PBEsol on HSE06 geometries run on beta-Si3N4 (P63/m), P on Si's site next to Ti on Si's site, charge -2, spin 1/2, about C1 symmetry, nucleus: Si with 4 N at 1.67 to 1.77 Å, 2.96 Å from the atom with the most spin finished: N↑ − N↓ in the atom's Voronoi cell = 0.006 electrons
HSE06+D3(BJ) run on near-interfacial O_i defect in the a-HfO2/single-layer MoS2 heterostructure, 0.4 Å into the monolayer MoS2 from interface 1, bonded to 3 Hf at charge +1, bonded to 3 Hf at charge -2, Fermi level at the VBM of monolayer MoS2, against O2 molecules (remark: one site in one model; the defect moves or rebonds away from this site; its depth differs with its charge; not checked against measurements) finished: ΔHf (q = +1) = -0.15 eV
HSE06 on r²SCAN+rVV10 geometries run on superlattice of alternating (110) layers of perovskite SrZrO3 and BaZrO3, 1:1 cation layers per repeat, no external stress (remark: not checked against measurements) finished: energy measured from the phase-separated perovskites 0.5 SrZrO3 + 0.5 BaZrO3 = 53.8 meV per formula unit
r²SCAN on r²SCAN+rVV10 geometries run on α-cristobalite SiO2(101) with 4.9 single silanols per nm², N atom (in a molecule with no bond to the surface; bonded to 3 C and Al) of intact adsorbed AlH3(NMe3), coverage 0.61 per nm² finished: ground-state Bader charge of N = -1.30 e, atoms-in-molecules (AIM) charge on N with the core vacancy present and its charge counted = -1.23 e, Bader electrons gained by the adsorbate upon core-hole creation (overestimates the charge transfer) = 0.07